* TiGeO4 (I-4m2), temperature: 300: Boltzmann equation in the hybrid HSE06 orientation-averaged phonon thermal conductivity at 300 K calculated with the HSE06 hybrid functional 21.8 W m⁻¹ K⁻¹, lattice thermal conductivity along the least conductive direction at 300 K (BTE, HSE06) 17.59 W m⁻¹ K⁻¹, ratio of κL along the most conductive direction to that along the least conductive at 300 K (Boltzmann transport, HSE06) 1.36, mean ratio of phonon linewidth to phonon frequency at 300 K from the Boltzmann equation with HSE06 force constants 1.49 %, off-diagonal fraction κOD/κL at 300 K from phonon Boltzmann transport at the HSE06 level 1.50 %
* InGaN₂ (I4̄2d, No. 122): r2SCAN+rVV10 formation energy per atom -0.40 eV atom⁻¹
* LuAgZn₂Te₄ (R3m, No. 160): r2SCAN+rVV10 magnetization M 0.00 μ_B/atom
* Sr₃Ti₂O₆ (Imm2, No. 44), double counting: following, bands: r2scan, kelvin: 600, wavelength: 633: r2SCAN+DMFT at 600 K with no U on the anions, paramagnetic first plasmon energy from dynamical mean-field theory, for the best-conducting or mean polarisation 2.29 eV
* Ca₃Y₂Cu₅O₁₀ (P4/mmm, No. 123): r2SCAN calculated density 5.45 g/cc, decomposition energy (negative if stable) 89 meV/atom, cohesive energy Ec 5.28 eV atom⁻¹, density of states at the Fermi energy 0.13 per eV per atom
* Y₂Mg₂Zn₁₅ (R3̄m, No. 166): r2SCAN magnetization M 0.00 μ_B/atom
* ZrSnO₄ (Pmma, No. 51), temperature: 300, grain: 20: Boltzmann equation in PET-MAD, on a structure that the potential relaxed and DFT didn't average phonon thermal conductivity at 300 K from Boltzmann transport with an ML potential 18.74 W m⁻¹ K⁻¹, largest principal value of the lattice thermal conductivity tensor at 300 K (machine learning interatomic potential, phonon BTE) 24.14 W m⁻¹ K⁻¹, lowest principal lattice thermal conductivity (LTC) at 300 K from a phonon BTE calculation with a machine learning potential (MLP) 13.55 W m⁻¹ K⁻¹, lattice thermal conductivity anisotropy ratio κ_max/κ_min at 300 K (BTE, machine-learned potential) 1.78, average lattice thermal conductivity without isotope scattering at 300 K from the Boltzmann transport equation with a machine-learned interatomic potential 19.25 W m⁻¹ K⁻¹, average phonon linewidth as a percentage of frequency at 300 K from a BTE calculation with a machine learning potential (MLP) 1.42 %
* K₃TlZn₂Si₂Te₈ (P222, No. 16): DD-r2SCANH with spin-orbit coupling calculated band gap Eg 2.08 eV